Computed values

Task: estimate the DFT (r2SCAN) result for the (11-20) YTlGeBr6 surface (P312, trigonal) (10.8 Å thick).
Answer: EA 3.13 eV

Task: estimate the DFT-PBEsol result for the (11-20) RbMnVBr6 surface (P312, trigonal) (6.7 Å thick).
Answer: EA 5.07 eV

Q: What does HISS+SOC give for the (11-20) HgGa4P4Se surface (R3m, rhombohedral) (5.8 Å thick)?
A: The EA is 4.64 eV.

Q: What does DFT-PBEsol give for the (100) ordered AlP0.5As0.5 surface (Pca2_1, orthorhombic) (6.8 Å thick)?
A: The EA is 4.04 eV.

Q: What does DFT-PBEsol give for the (100) Ag5F4Br surface (I4/m, tetragonal) (11.7 Å thick)?
A: The EA is 5.37 eV.

Q: What does DFT (r2SCAN) give for the (100) TlAuI6 surface (C2/m, monoclinic) (7.2 Å thick)?
A: The EA is 5.24 eV.

Q: What does HSE12 give for a sheet of Hf3Ti2S5Se5 (Cm) (1 layer)?
A: The EA is 5.09 eV.

Q: What does TM give for the (010) ordered Sc0.25In0.25Al0.5N surface (C2/m, monoclinic) (6.1 Å thick)?
A: The EA is 3.58 eV.

Q: What does r²SCAN+D3(BJ)-ATM+SOC give for the (010) ordered Sc0.75In0.25N surface (Pmmn, orthorhombic) (11.3 Å thick)?
A: The EA is 2.90 eV.

Q: What does DFT (r2SCAN) give for an isolated sheet of InGa2Te2Se (Cm, monoclinic) (layer count 2)?
A: The EA is 3.72 eV.

Task: estimate the MS2 result for the (10-10) surface of BaMg2FeH8 (P-3m1) (11.7 Å film).
Answer: EA 1.90 eV

Q: What does DFT (LDA) give for the (001) ordered Sn0.2Ge0.4Si0.4 surface (C2/m, monoclinic) (H-terminated 11.0 Å slab)?
A: The EA is 3.96 eV.

Q: What does HSE03 give for the (010) ordered Hg0.4Zn0.6Se0.8Te0.2 surface (R3m, rhombohedral) (6.3 Å thick)?
A: The EA is 4.06 eV.

Q: What does DFT-PBEsol give for the (100) Rb2AgAuH6 surface (I4/mmm, tetragonal) (8.7 Å thick)?
A: The EA is 2.39 eV.

Task: estimate the hybrid DFT (HSE06) result for the (001) Sn2Si5 surface (C2/m, monoclinic) (H-terminated 9.2 Å slab).
Answer: EA 3.75 eV

Task: estimate the hybrid DFT (HSE06) result for the (100) surface of KSrBr3 (Cmcm) (8.8 Å film).
Answer: EA 2.30 eV